Relaxed structures from a DFT study of N on O's site near the interface of amorphous HfO2 on amorphous InGa3Zn2O8

They can include metastable forms and reference structures, such as a clean host or a free molecule. Learned potentials proposed many of the starting structures, and made any amorphous part.

A periodic cell (Ga60Hf80In20NO319Zn40, charge +2, net moment 1 μB), relaxed in HSE06:
520
Lattice="11 11 0 -11 11 0 0 0 25.96" pbc="T T T"
O -4.749 8.395 0.021
O 6.291 8.391 0.001
Ga 0.837 4.877 0.199
Ga 0.828 15.814 0.205
O 0.603 1.344 0.391
O 0.603 12.318 0.377
Ga -9.218 9.323 0.561
Ga 1.805 9.362 0.574
O 4.496 5.749 0.725
O -6.763 10.98 0.659
O 4.311 10.981 0.657
O 4.484 16.738 0.732
O 0.482 8.099 0.831
O 0.575 18.965 0.774
O -7.568 8.455 0.915
O 3.443 8.46 0.911
O -0.745 5.869 0.953
Zn -6.268 12.887 0.978
Zn 4.752 12.885 1.006
O -0.758 16.804 0.95
In -1.295 2.46 1.111
In -1.289 13.409 1.079
O -3.315 9.954 1.324
O 7.691 9.972 1.308
O 1.812 5.527 1.676
O -3.842 5.872 1.736
Zn -3.743 11.843 1.703
Zn 7.266 11.859 1.707
O 1.81 16.48 1.682
O -3.825 16.846 1.688
Zn -3.948 7.977 1.807
Zn 7.082 7.954 1.774
In -1.232 9.799 1.841
In 9.755 9.839 1.836
O -10.013 10.342 1.921
O 1.033 10.372 1.952
Ga -6.533 9.766 2.093
Ga 4.503 9.774 2.095
Ga -9.626 12.294 2.133
Ga 1.39 12.288 2.127
O -4.802 13.599 2.133
Zn -5.295 15.567 2.1
Zn 5.706 15.575 2.122
O -7.875 13.028 2.17
O 3.14 13.019 2.183
O 6.209 13.621 2.155
Ga 0.495 6.789 2.27
Ga 0.493 17.753 2.262
O -1.95 18.803 2.305
O 0.57 3.038 2.395
O -1.992 7.788 2.357
O 0.578 14.02 2.371
In 3.459 6.767 2.457
O -1.666 11.844 2.455
O 9.32 11.878 2.475
O -2.128 14.691 2.529
Ga -2.113 16.572 2.504
In 3.44 17.759 2.463
O -2.122 3.744 2.563
Ga -2.12 5.629 2.552
Zn 2.605 3.844 2.701
Zn 2.625 14.833 2.708
O -5.807 8.075 2.868
O 5.22 8.076 2.855
O -5.259 11.039 2.976
O 5.769 11.056 2.986
O 1.715 7.865 3.13
O 1.687 18.844 3.146
O 4.219 4.904 3.365
O 4.218 15.911 3.378
O -7.702 10.174 3.453
O 3.346 10.17 3.475
O -0.428 16.773 3.542
O -0.413 5.804 3.555
Zn -3.458 13.832 3.618
Zn 7.543 13.874 3.642
Ga -9.528 9.655 3.716
Ga 1.517 9.662 3.732
Zn -6.975 12.01 3.685
Zn 4.05 12.013 3.71
Ga 0.156 4.081 3.891
Ga 0.171 15.06 3.869
O -0.712 9.639 3.98
O -0.722 20.657 3.981
O -9.848 11.758 4.051
O 1.176 11.752 4.072
O -2.847 17.07 4.233
O -2.815 6.063 4.317
In -1.96 7.967 4.507
Ga -4.271 10.644 4.451
Ga 6.75 10.653 4.462
In -0.911 11.786 4.484
In 10.075 11.811 4.498
In -1.952 18.953 4.457
O 1.891 4.272 4.571
O 1.891 15.274 4.572
Ga -5.564 7.869 4.713
Ga 5.451 7.882 4.704
O -3.916 8.883 4.67
O 7.099 8.888 4.666
O 3.466 6.891 4.864
O -2.985 11.963 4.905
O 8.016 11.982 4.932
O 3.471 17.901 4.87
O -0.757 2.97 5.036
O -0.74 13.953 5.012
O -4.409 14.571 5.069
O 6.598 14.59 5.108
Ga 3.457 5.052 5.164
Ga 3.455 16.056 5.169
O -7.321 12.966 5.258
O 3.692 12.984 5.272
Ga -3.795 16.204 5.494
Ga -3.777 5.207 5.58
O 1.63 9.288 5.584
O 1.599 20.318 5.57
O 5.887 6.438 5.705
O -5.097 6.453 5.743
O -5.126 11.233 5.966
O 5.878 11.234 5.97
In 1.922 12.242 6.004
In -9.103 12.261 5.991
Ga 2.774 8.01 6.121
Ga 2.752 19.044 6.094
Zn -5.942 13.907 6.155
Zn 5.067 13.919 6.19
O -6.437 8.703 6.322
O 4.586 8.673 6.337
O -1.271 18.898 6.412
O -0.198 0.345 6.536
O -1.276 7.906 6.464
O -0.166 11.3 6.513
Zn -0.014 20.338 6.645
Zn 0.041 9.295 6.688
Ga -3.55 12.106 6.732
Ga -0.548 3.395 6.803
O 4.08 4.533 6.848
Ga 7.454 12.105 6.756
Ga -0.527 14.411 6.769
O 4.077 15.555 6.847
Ga -6.268 10.385 7.095
Ga 4.763 10.358 7.097
O -3.056 16.212 7.2
O 1.059 2.638 7.313
O -0.427 5.141 7.284
O -3.025 5.191 7.291
O 1.041 13.605 7.321
O -0.457 16.147 7.277
Zn 5.673 7.204 7.421
Zn -5.353 7.264 7.428
O -7.976 11.028 7.355
O 3.066 11.019 7.37
O -4.684 13.32 7.548
O -1.904 13.325 7.492
O -1.904 2.337 7.586
Ga -1.817 6.587 7.617
O 6.336 13.321 7.575
Ga -1.874 17.623 7.588
O 2.103 7.368 7.703
O 2.054 18.444 7.678
O -2.674 10.796 7.772
O 8.317 10.76 7.768
Ga -1.035 11.678 8.114
O 7.426 7.63 8.22
Ga 9.918 11.646 8.187
Zn 0.938 16.916 8.232
Zn 0.966 5.861 8.284
O -3.605 7.653 8.266
O 0.509 9.757 8.626
O -5.222 10.387 8.595
O 5.81 10.374 8.593
In -3.289 14.622 8.553
O 0.386 20.849 8.637
In -3.305 3.614 8.702
Ga 4.215 4.648 8.794
Ga -3.507 9.44 8.832
Ga 7.461 9.397 8.833
Ga 4.25 15.706 8.785
O 4.599 6.615 8.933
O -6.425 6.698 8.937
Ga -8.811 10.356 8.854
Ga 2.256 10.354 8.886
Zn 1.799 2.659 9.01
Zn 1.804 13.643 9.01
O 3.813 13.901 9.129
O -0.753 6.881 9.211
Zn -5.475 12.504 9.188
Zn 5.526 12.481 9.16
O -7.2 13.854 9.158
O -0.773 17.943 9.168
Ga 2.879 7.376 9.444
Ga 2.856 18.422 9.408
O -7.533 9.203 9.5
O 3.495 9.159 9.547
O 2.414 5.44 9.61
O -4.946 15.562 9.636
O 6.053 15.682 9.561
O 2.379 16.509 9.563
O -0.859 12.046 9.914
Ga -0.194 8.704 10.002
O -1.965 9.352 10.031
O -9.027 11.777 9.955
O 2.046 11.788 9.973
O 9.895 12.018 10.021
O -3.722 13.003 9.998
Ga -0.281 19.715 9.983
O 8.936 9.343 10.114
O 7.18 13.08 10.108
In 6.363 6.596 10.222
In -4.571 6.692 10.169
O -2.154 15.277 10.234
O -2.166 4.197 10.51
O 6.407 8.772 10.474
O -4.467 8.942 10.518
O 1.395 7.804 10.632
Ga -6.115 9.871 10.596
Ga -1.4 16.897 10.622
O 1.352 18.881 10.572
O 1.137 3.15 10.748
Ga -1.408 5.896 10.697
Ga 4.875 9.858 10.67
O -6.128 11.69 10.805
O 4.876 11.675 10.761
Ga -2.439 12.029 10.836
O 1.249 14.193 10.766
Ga 8.297 11.923 10.995
Zn -10.512 11.464 11.09
In 3.434 13.09 11.136
O -2.761 6.95 11.206
Zn 0.634 11.439 11.195
In -7.67 12.981 11.185
O -2.801 17.875 11.175
Zn -3.753 14.617 11.304
Ga 1.881 4.794 11.42
Ga 1.925 15.897 11.372
Ga -2.895 8.907 11.64
Zn 7.21 14.448 11.649
O 3.618 15.134 11.633
O 3.553 3.974 11.724
O 0.008 5.311 11.683
Ga 7.935 8.798 11.661
O 0 16.328 11.674
O 0.117 9.607 11.83
O 0.093 20.639 11.824
O -5.628 6.625 11.94
In -0.738 3.152 11.966
O 5.314 6.404 12.008
In -0.458 14.202 12.102
O 7.646 10.67 12.164
O -2.739 10.831 12.188
O -2.386 13.364 12.239
O -6.555 9.223 12.262
O 4.47 9.268 12.358
Ga 1.145 8.049 12.518
O 8.345 13.053 12.512
Ga 1.163 19.109 12.459
Ga -6.161 15.799 12.647
Ga 4.836 16.058 12.576
O -0.061 1.292 12.768
O 2.142 17.398 12.787
O 2.14 6.262 12.853
O -8.222 12.014 12.926
O 2.981 12.068 12.861
O 0.172 12.31 12.899
O -4.771 14.571 12.99
Zn -5.181 8.117 13.139
O 6.066 14.818 13.096
Zn 5.673 7.965 13.177
O 1.231 3.681 13.348
Zn -0.909 10.609 13.315
O 1.376 14.812 13.345
O -0.407 18.45 13.326
O -0.376 7.371 13.393
O 7.569 8.261 13.357
O -3.289 8.475 13.367
Zn 10.35 10.444 13.419
Zn 3.429 10.243 13.533
Zn -7.2 10.466 13.461
O -1.38 4.195 13.741
Hf -3.535 12.557 13.728
Hf 0.207 5.468 13.854
O -5.393 11.662 13.882
O -1.137 15.23 13.918
Hf 0.321 16.619 13.874
Hf 7.368 11.79 14.042
Hf 1.434 1.891 14.094
O 2.163 8.546 14.073
Hf 1.856 13.065 14.121
O 2.026 19.605 14.104
O 4.301 16.333 14.363
O 4.432 5.061 14.457
Zn -2.022 7.535 14.499
Zn -2.002 18.663 14.479
Hf 3.174 6.749 14.695
O 8.905 10.69 14.678
Hf 3.22 18.012 14.684
O -2.34 11.447 14.791
O -5.983 8.028 14.93
N -5.543 12.537 14.892
O 5.66 12.805 14.873
O 4.904 7.786 14.96
O 0.051 10.305 15.046
O -10.474 10.857 15.034
O -3.167 13.942 15.141
O 6.129 10.424 15.208
Hf 5.347 14.78 15.171
Hf -5.033 14.906 15.23
O -7.512 10.369 15.34
O 2.951 10.872 15.319
O 8.384 13.1 15.316
O 1.613 5.571 15.365
O 1.694 16.816 15.375
O 3.182 13.899 15.462
O -3.926 4.849 15.629
O -1.01 5.91 15.563
O -0.876 17.16 15.628
O 0.23 2.246 15.732
Hf -2.064 4.09 15.704
O -8.202 13.253 15.662
O 0.704 12.855 15.781
Hf -1.911 15.425 15.825
O -3.801 16.384 15.759
Hf 1.518 9.373 16.047
Hf -9.358 9.517 16.02
O -3.063 7.858 16.12
Hf -0.945 11.735 16.148
Hf 9.844 11.87 16.101
O -2.908 19.048 16.131
Hf 6.168 8.688 16.35
Hf 4.688 11.535 16.254
O 2.611 7.596 16.566
Hf -4.907 8.558 16.577
Hf -7.006 11.834 16.552
O 2.789 18.757 16.633
O -0.086 8.054 16.747
O 0.127 19.257 16.78
O -0.066 15.043 16.907
O -0.148 4.137 17.062
Hf 0.591 6.162 17.053
Hf 1.875 14.003 17.148
O -5.551 14.875 17.115
Hf 0.723 17.32 17.101
Hf 1.627 3.032 17.201
O 5.301 14.907 17.189
O 4.677 9.709 17.376
O -0.991 10.329 17.547
O 9.934 10.422 17.535
O -8.655 10.718 17.536
O -5.555 7.017 17.579
O 5.461 7.181 17.638
O -5.323 12.094 17.631
O -2.597 4.24 17.689
O 5.968 12.103 17.709
O -2.573 15.272 17.726
Hf -1.925 8.43 17.756
O 2.067 10.088 17.805
O -1.502 12.786 17.824
O 3.464 12.751 17.818
Hf -1.938 19.551 17.825
O -1.593 1.861 17.879
Hf -4.207 5.409 17.87
O -6.128 9.56 17.931
O -3.609 9.644 17.872
Hf -4.202 16.602 17.923
O 2.073 4.858 18.016
O 2.138 15.84 18.007
O 7.29 9.558 18.053
O -7.69 13.112 18.14
Hf 3.6 8.066 18.388
Hf -7.349 7.949 18.523
O 0.823 1.873 18.649
O 1.03 12.846 18.589
O -2.861 6.802 18.671
O -2.799 17.827 18.691
Hf -0.932 14.6 18.833
O -0.266 16.712 18.847
Hf -1.003 3.66 18.905
O -0.312 5.79 18.91
Hf 5.208 13.725 18.871
Hf -5.799 13.805 18.888
O 1.618 7.558 19.029
O 1.637 18.473 18.964
Hf -4.682 10.881 19.228
Hf 10.064 11.517 19.237
Hf -1.026 11.386 19.277
Hf 2.603 11.468 19.274
Hf 6.498 10.979 19.373
Hf -8.438 11.573 19.444
O 6.09 15.599 19.544
O -4.947 15.677 19.525
O 3.773 6.404 19.649
O -0.966 8.408 19.57
O -0.879 19.344 19.573
O 3.813 17.347 19.701
O -4.149 13.012 19.786
Hf 1.72 5.661 19.928
O 6.906 13.027 19.862
Hf 1.734 16.563 19.944
O -7.871 9.398 20.02
O 3.412 9.425 19.974
O -10.246 10.687 20.018
O -6.472 11.893 20.032
O 4.591 11.901 19.986
O 0.716 10.745 20.121
O -2.733 10.756 20.102
O -2.224 4.528 20.244
O 8.42 10.78 20.158
O -2.158 15.455 20.222
O 0.676 14.883 20.328
O 0.643 3.962 20.361
Hf -1.617 6.487 20.45
O -1.167 13.047 20.432
Hf -1.558 17.433 20.43
O -1.225 2.116 20.513
Hf 0.834 8.747 20.532
O -6.851 14.421 20.517
O 4.092 14.399 20.456
Hf 0.906 19.726 20.553
O -4.953 9.72 20.933
O 6.191 9.776 21.027
O 2.309 12.544 21.128
Hf 4.67 5.325 21.224
O -8.765 12.657 21.192
O 0.341 6.8 21.292
O -3.022 7.68 21.321
Hf -3.47 14.271 21.253
Hf 7.559 14.273 21.31
Hf 4.69 16.254 21.26
O 0.388 17.727 21.257
O -2.92 18.661 21.328
Hf 0.518 13.264 21.522
Hf 0.445 2.403 21.605
O 2.603 5.611 21.758
Hf 4.367 9.048 21.838
Hf -2.984 9.613 21.822
O 2.61 16.546 21.767
Hf -6.715 9.021 21.894
O -0.82 9.487 21.92
Hf 8.168 9.591 21.853
O -0.653 20.483 21.945
O -5.777 7.165 22.02
O 5.283 7.188 21.99
Hf 4.145 12.976 22.03
O -4.417 15.894 22.014
O -4.417 4.898 22.052
O 2.262 8.455 22.069
Hf -6.866 13.021 22.073
O 2.256 19.384 22.141
O -1.896 16.661 22.429
O -1.927 5.71 22.454
O -6.89 10.945 22.525
O 4.194 10.947 22.519
O -4.853 13.134 22.494
O 6.172 13.154 22.515
O -2.386 13.821 22.903
O -6.828 14.988 22.942
O 4.194 14.954 22.933
Hf -3.768 17.655 22.939
O -2.355 2.864 22.973
Hf -3.81 6.672 22.959
Hf 1.615 6.801 23.087
O 0.423 14.44 23.122
Hf 1.591 17.708 23.102
O 0.407 3.546 23.192
O 0.384 11.912 23.231
O 0.389 0.977 23.264
O -3.836 8.694 23.51
O 7.261 8.674 23.514
O 8.724 10.72 23.516
O -2.405 10.764 23.482
Hf -0.423 10.16 23.733
Hf -0.283 21.144 23.79
Hf -1.424 4.444 23.934
Hf -1.395 15.36 23.87
O 0.295 8.238 23.951
O -6.762 8.914 24.015
O 4.278 8.915 23.993
O 3.133 12.69 24.008
O 0.289 19.157 23.953
O -7.885 12.707 24.057
O 3.083 6.39 24.408
Hf -3.947 13.187 24.387
Hf 7.06 13.214 24.421
O 3.077 17.35 24.413
O 0.293 5.829 24.523
O -5.233 5.97 24.484
O 5.776 5.974 24.464
O 0.283 16.751 24.518
Hf -7.132 10.85 24.57
Hf 3.917 10.843 24.561
Hf 1.218 2.222 24.696
O -2.516 6.519 24.722
O -4.995 11.3 24.672
O 6.08 11.299 24.664
Hf 1.236 13.161 24.663
O -2.508 17.481 24.698
Hf 4.11 4.508 24.826
Hf 4.103 15.479 24.822
O -9.148 10.248 24.946
O 1.946 10.292 24.981
O -3.023 3.929 25.113
O -3.001 14.88 25.065
Hf -3.552 9.969 25.168
Hf 7.509 9.964 25.154
Hf -0.829 7.378 25.399
Hf -6.393 7.452 25.371
Hf 4.633 7.472 25.36
O -5.618 14.005 25.396
O 5.376 13.993 25.414
Hf -0.831 18.332 25.405
O 2.296 3.846 25.489
O -1.451 9.411 25.489
O -0.363 14.467 25.52
O 2.293 14.8 25.474
O -1.372 20.394 25.538
O -0.368 3.528 25.561
Zn -3.832 5.503 25.838
Zn -3.817 16.453 25.793
O -2.845 12.246 25.863
O 8.188 12.294 25.885
